Calculated properties

| Compound | Symmetry | Method | Result |
|---|---|---|---|
| Sr$_{2}$CeYCu$_{2}$RuO$_{10}$ | I4mm, #107 | r²SCAN+U | energy above hull 37 meV/atom; density 6.26 g/cm³ |
| Sr$_{3}$Ni$_{2}$Ir$_{7}$ | R-3m, #166 | DFT-r2SCAN | absorption of a small sphere in water (400 to 700 nm) 12 μm²/μm³; absorption of a small sphere in water (700 to 1350 nm) 3.2 μm²/μm³ |
| Ta$_{3}$WMo$_{4}$ | P4/mmm, #123 | DFT-r2SCAN | reflectance (450 nm) 52 %; reflectance (550 nm) 51 %; reflectance (633 nm) 56 %; reflectance (650 nm) 58 % |
| BaAs2Se4 | Cc | r²SCAN+rVV10 shifted to the HSE06 gap | refractive index at long wavelengths 2.94; electronic permittivity 8.65; refractive index at 589 nm 3.75; birefringence at long wavelengths 0.122; birefringence at 589 nm 0.531; onset of direct absorption at 1 per μm 2.07 eV |
| BaPtAgSb$_{2}$ | P4/nmm, #129 | r²SCAN+rVV10 | field gradient Vzz (Ba) 3.54 ×10²¹ V/m²; field gradient's asymmetry (Ba) 0.00; quadrupole coupling size (Ba) 20.2 MHz; highest NQR line (Ba) 10.1 MHz; field gradient Vzz (Ag) -1.95 ×10²¹ V/m²; field gradient's asymmetry (Ag) 0.01 |
| Mg2HfZr3N6 | C2/m | DFT-r2SCAN | volume 11.5 Å³ per atom |
| Y$_{4}$Rh$_{7}$Sn$_{6}$ | Im-3m, #229 | DFT-r2SCAN | electrons per atom (filled shells, Y 4d) 2.0; band centre from the Fermi level (filled shells, Y 4d) -2.63 eV; electrons per atom (filled shells, Rh 4d) 8.4; band centre from the Fermi level (filled shells, Rh 4d) -2.34 eV; electrons per atom (filled shells, Sn 5s) 1.3; band centre from the Fermi level (filled shells, Sn 5s) -7.92 eV |
| C24H32Lu2O22 | P-1 | r²SCAN+rVV10 | electron mass (at 26° from [1−10]) 19 m_e; electron mass (at 16° from the normal to the ab plane) 26 m_e |